Calculated properties

* Ca4Au4As3P in Cm: DFT (PBEsol) aggregate shear-wave velocity VS 2.095 km/s, Debye temperature (elastic) 250.5 K
* Ba2Mg2Al5Ga in C222: MACE-MPA-0 (machine-learned potential) aggregate shear-wave velocity VS 2.679 km/s, Debye temperature (elastic) 301.9 K
* SrCaRu4P4 in Cmmm, orthorhombic: PET-OMAD-S (machine-learned potential) aggregate shear-wave velocity VS 3.145 km/s, Debye temperature (elastic) 403.7 K
* Na2Al2PoTe3 in Fmm2, orthorhombic: DFT (PBEsol) aggregate shear-wave velocity VS 1.248 km/s, Debye temperature (elastic) 136.9 K
* Ba4SeS3I4 in C2: DFT (PBEsol) aggregate shear-wave velocity VS 1.432 km/s, Debye temperature (elastic) 145.0 K
* Mn2FeAl in P4/mmm, tetragonal: hybrid DFT (HSE06) (remark: doubtful: it relaxed to a cell whose proportions differ from the given one's by over 8%) aggregate shear-wave velocity VS 3.525 km/s, Debye temperature (elastic) 469.7 K
* InB3As2Sb2 in C2, monoclinic: DFT (PBEsol) aggregate shear-wave velocity VS 3.247 km/s, Debye temperature (elastic) 402.4 K
* TaNbW8Mo2 in Cm, monoclinic: PET-OMAD-S (machine-learned potential) aggregate shear-wave velocity VS 2.491 km/s, Debye temperature (elastic) 330.5 K
* Ta2NbCo6Cu3 in Immm: PET-OMat-S (machine-learned potential) aggregate shear-wave velocity VS 2.259 km/s, Debye temperature (elastic) 326.9 K
* Ag2Zn2AlInSe6 in P1, triclinic: DFT (PBEsol) aggregate shear-wave velocity VS 1.890 km/s, Debye temperature (elastic) 217.8 K
* Cu3AlGa2S6 in C2/m, monoclinic: PET-OMAD-S (machine-learned potential) aggregate shear-wave velocity VS 2.269 km/s, Debye temperature (elastic) 287.1 K
* Mg4STe2Se in Pm: LDA+SOC aggregate shear-wave velocity VS 2.032 km/s, Debye temperature (elastic) 225.1 K